## ordered CaPd2Ge0.5Si1.5 (space group P-4m2)
r2SCAN meta-GGA results
Re(ε) at 633 nm: -12
imaginary part of the dielectric constant at a wavelength of 633 nm: 10

## AuSb2Se (space group C2/m)
r2SCAN meta-GGA results
Re(ε) at 633 nm: -32
imaginary part of the dielectric constant at a wavelength of 633 nm: 14

## NiAs-type cobalt monoselenide
r2SCAN meta-GGA results
Re(ε) at 633 nm: -4.8
imaginary part of the dielectric constant at a wavelength of 633 nm: 15

## Al4Au2Ba3 (space group C2/m)
r2SCAN meta-GGA results
Re(ε) at 633 nm: -2.7
imaginary part of the dielectric constant at a wavelength of 633 nm: 13